DFT results

## FeCuZn6 (P4/mmm)
r2SCAN + SOC results
orbital moments (spins along c, Fe): 0.062 μB
orbital moments (spins along a, Fe): 0.059 μB